compound & case & method & carbon-zirconium distance in the transition-state geometry, for the bond that forms [angstrom] & gallium-fluorine distance in the transition-state geometry, for the bond that forms [angstrom] & r(Ga-C) at the TS, bond broken [angstrom] & r(F-Zr) at the TS, bond broken [angstrom] & minimum possible magnitude of the TS imaginary frequency [cm-1] \\
\hline
β-phase ZrF4(100) & ligand transfer F* + Ga(CH3)3 → CH3* + GaF(CH3)2, which hands CH3 to a top Zr atom (originally bonded to 6 F), 1.54 nm² cell & r2SCAN+rVV10 & 2.26 & 1.93 & 2.77 & 2.09 & 31 \\